Simulation summary

Task: estimate the r²SCAN+U result for Ba4La8Zn3SnO20 in P2, No. 3.
Answer: net magnetization 0.0 μB per atom

Q: What does DFT-r2SCAN give for Fe7Co8Al in Pm-3m, No. 221?
A: The net magnetization is 2.2 μB per atom.

Q: What does DFT-r2SCAN give for Mn2FeN3 in C2/c, No. 15?
A: The net magnetization is 0.0 μB per atom.

Task: estimate the r²SCAN+rVV10 result for RbNaIn2Te4 in P4/mcc, No. 124.
Answer: net magnetization 0.0 μB per atom

Task: estimate the HSEsol result for KMg16Zn15Te31I in Cm, No. 8.
Answer: net magnetization 0.0 μB per atom

Q: What does DFT-HSE06 give for AlTaO4 in P2/c?
A: The net magnetization is 0.0 μB per atom.

Q: What does DFT-HSE06 give for TlAuTe2 in P4/mbm, No. 127?
A: The net magnetization is 0.0 μB per atom.

Q: What does DFT-r2SCAN give for tetragonal Mo5Si3?
A: The net magnetization is 0.0 μB per atom.

Q: What does HSE06+D3 give for Na2Se in P63/mmc?
A: The net magnetization is 0.0 μB per atom.

Q: What does DFT-r2SCAN give for CsTi2W7Si18N36 in P-6m2?
A: The net magnetization is 0.0 μB per atom.

Task: estimate the DFT-r2SCAN result for Sc5O4N2 in Cmcm, No. 63.
Answer: net magnetization 0.0 μB per atom

Task: estimate the DFT-r2SCAN result for Ba3SnSi2O8 in P-3m1, No. 164.
Answer: net magnetization 0.0 μB per atom